With PBEsol, we obtain for ZrTiTa2V4Ge4 (Pmm2) ((2+2) SL) a volume of 15.3 Å³ per atom. With HSE06, we obtain for ordered YSn0.5Ge0.5 (Amm2) ((3+3) SL) a volume of 25.0 Å³ per atom.